## CH3CH2I* → CH3CHI* + H* on Rh(111) already carrying 6.0 × 10¹⁴ Cl adatoms/cm², 1.01 nm² cell
harmonic transition-state theory on RPBE//rev-vdW-DF2 results
log10(k1/s⁻¹), forward step, T = 200 °C: -1.8
log10(k1/s⁻¹), forward step, T = 300 °C: 0.6
log10(k1/s⁻¹), forward step, T = 400 °C: 2.4
base-10 logarithm of the per-site reverse rate constant in s⁻¹ at 300 °C and unit coverages: 8.3

## HCOOH* → HCOO* + H* on Ir(211) at an hfac precoverage of 1.6 nm⁻², 1.82 nm² cell, hfac: hexafluoroacetylacetonate
harmonic transition-state theory on optB88-vdW//rev-vdW-DF2 results
remark: the same calculation in rev-vdW-DF2 missed its lab check on clean surfaces' barriers
log10(k1/s⁻¹), forward step, T = 200 °C: 10.1
log10(k1/s⁻¹), forward step, T = 300 °C: 10.6
log10(k1/s⁻¹), forward step, T = 400 °C: 10.9
base-10 logarithm of the per-site reverse rate constant in s⁻¹ at 300 °C and unit coverages: 3.1

## reaction Ru(dmpd)2* → Ru(dmpd)* + dmpd* on Ru(10-15) precovered with 5.9 CO per nm², 1.69 nm² cell, dmpd: 2,4-dimethylpentadienyl
harmonic transition-state theory on RPBE//rev-vdW-DF2 results
remark: a lower path may have been missed; DFT didn't follow the whole path; may be too fast, as any rise to the separated fragments isn't counted; the reactant is unbound in this method, so this means little
log10(k1/s⁻¹), forward step, T = 200 °C: 13.0
log10(k1/s⁻¹), forward step, T = 300 °C: 13.1
log10(k1/s⁻¹), forward step, T = 400 °C: 13.1